DFT results

At the r2SCAN+rVV10 level, the etch step (*Si)SiHCl2 + HF(g) → *SiH + SiHCl2F(g) (HF breaking the last Si-Si back bond) on Si(111), with one H on each top Si atom (1.15 nm² cell) shows a change in zero-point energy from the adsorbed reactant to the transition state of -0.11 eV, a zero-point energy correction to the TS energy with respect to the isolated reactants of -0.06 eV, a ΔZPE for reactant adsorption of 0.05 eV and a ZPE correction to the reaction energy (separated reactants → separated products) of 0.02 eV.
According to r2SCAN+rVV10, the reaction O-H* + MoO2Cl2 → O-MoO2Cl* + HCl (first ligand exchange) on hydroxylated rutile SnO2(110), with 4.7 terminal OH and 4.7 bridging OH per nm² (1.29 nm² cell) (remark: sensitive to the slab's thickness) has a difference in zero-point energy between the transition state and the adsorbed state of -0.21 eV, a ZPE correction to the transition state energy, referenced to the separated reactants of -0.18 eV, a zero-point correction to E_ads before reaction of 0.03 eV and a ZPE correction to the reaction energy, separated reactants → separated products of -0.12 eV.